DFT results

1. monoclinic Zr5O2N5 [Cm]: r²SCAN resistivity times mean free path along worst axis 171 ×10⁻¹⁶ Ω m²
2. orthorhombic CsCuF5 [Immm]: r²SCAN mean Bader charge (Cs) 0.95 e, mean Bader charge (Cu) 1.82 e, mean Bader charge (F) -0.55 e
3. tetragonal Y5HgSe4 [I4/m]: r2SCAN+rVV10 colour CIELAB (L*) 71, colour CIELAB (a*) 2, colour CIELAB (b*) 8, colour CIELAB (C*) 8
4. rhombohedral Ca2CeN2 [R-3m]: r2SCAN+rVV10 net magnetic moment 0.1 μB/atom
5. tetragonal Nb5Pd4Au [P4/mmm]: r²SCAN states at Fermi level with spin-orbit coupling 0.72 per eV per atom
6. monoclinic C5H9Br4FeN2 [P21]: r2SCAN+rVV10 density 2.58 g/cm³
7. RbLiMoO4 [Cc]: r2SCAN shifted to the HSE06 gap onset of direct absorption at 1 per μm 6.16 eV, calculated onset above band gap 0.02 eV, onset of direct absorption at 10 per μm 6.19 eV, direct absorption at 589 nm 0.00 per μm, efficiency of an ideal solar cell 0.5 μm thick by direct absorption 0.0 %
8. monoclinic K2Pt(CN)4Br2 [P21/c]: r²SCAN gap slope with pressure -67.2 meV/GPa, calculated gap slope with log volume 0.91 eV, calculated least direct gap slope with log volume 0.90 eV, hydrostatic bulk modulus 13.5 GPa
9. tetragonal Li2Zr2CoIrSn2 [P-4m2]: r2SCAN shifted to the HSE06 gap refractive index at 589 nm (across c) 5.56, refractive index at 589 nm (along c) 5.59
10. orthorhombic Mg2Ir2In [Immm]: r²SCAN field gradient Vzz (Mg) -1.51 ×10²¹ V/m², field gradient's asymmetry (Mg) 0.55, quadrupole coupling size (Mg) 7.25 MHz, highest NQR line (Mg) 2.07 MHz, field gradient Vzz (In) 31.6 ×10²¹ V/m², field gradient's asymmetry (In) 0.68
11. tetragonal SrMn2AsP [I4mm]: r²SCAN net magnetic moment 0.0 μB/atom
12. tetragonal ZrTl [P4/mmm]: r²SCAN plasma frequency 5.37 eV, rms Fermi velocity 6.51 ×10⁵ m/s, resistivity times mean free path 11.9 ×10⁻¹⁶ Ω m², lowest plasma frequency 4.08 eV, highest plasma frequency 5.91 eV, resistivity times mean free path along best axis 9.98 ×10⁻¹⁶ Ω m²
13. MoPt2Cu [P4/mmm]: r²SCAN states at the Fermi level 0.52 per eV per atom
14. tetragonal MoRu4Ga3 [I4/mmm]: r²SCAN electrons per atom (filled shells, Ga 4p) 2.1, band centre from the Fermi level (filled shells, Ga 4p) -4.05 eV
15. monoclinic Li2SrNpF8 [C2]: r²SCAN bulk modulus 69 GPa
16. tetragonal Ca2MgZn4Si3 [P-4m2]: r²SCAN volume 18 Å³/atom